{"formula": "HfGe2SiO8", "sg": "Cmmm", "xc": "MACE-MPA-0+D3(BJ) (machine-learned potential)", "formation energy [eV/atom]": -2.5}
{"formula": "Pb2CoZnO4", "sg": "No. 123", "xc": "DFT-PBEsol", "net magnetic moment [μB/atom]": 0.2}